r²SCAN predicts that TaW2 [P-3c1] has a shear modulus G of 105 GPa and a Young modulus of 278 GPa.

r²SCAN gives rhombohedral TaScC$_{2}$ [R-3m] a calculated energy band gap of 0.0 eV.

r²SCAN predicts that zircon-type NbBO$_{4}$ has a shear modulus G of 158 GPa and a Young modulus of 399 GPa.

Boltzmann equation in PET-MAD, on a structure that the potential relaxed and DFT didn't predicts that tetragonal Ga$_{2}$ZnGeN$_{4}$ [I-4] (temperature: 300) has an isotropic average of the lattice thermal conductivity κ$_{l}$ at 300 K from MLP-based BTE calculations of 85.40 W/(m·K), a κ$_{ph}$ at 300 K along the most thermally conductive direction, from the BTE using a machine learning potential (MLP) of 86.34 W/(m·K), a lattice thermal conductivity along the least conductive direction at 300 K (BTE, machine-learned potential) of 83.51 W/(m·K), a κ$_{ph}$ anisotropy ratio (max/min, 300 K, MLFF + BTE) of 1.03, a mean lattice contribution to the thermal conductivity at 300 K with all elements monoisotopic (Boltzmann equation, machine-learnt potential) of 96.43 W/(m·K) and a mean ratio of phonon linewidth to phonon frequency at 300 K from the Boltzmann equation with MLIP force constants of 0.33 %.

r²SCAN predicts that the (001) surface of SrLa4Pb2GeBi [C2/m] has a work function φ of 2.8 eV.

r²SCAN predicts that rhombohedral ordered CuIn$_{1.5}$Al$_{0.5}$ [R3m] has a mass per unit volume of 7.09 g/cm³, an energy relative to the most stable decomposition products of 54 meV/atom, a cohesive energy of 3.16 eV per atom and a DOS at E$_{F}$ of 0.31 per eV per atom.

r²SCAN gives orthorhombic Cr$_{2}$V$_{2}$C$_{3}$ [Cmcm] a formation enthalpy of -0.3 eV per atom.

r²SCAN gives cubic Sc$_{2}$HgSe$_{4}$ [Fd-3m] a shear modulus G of 20 GPa and a Young modulus of 55 GPa.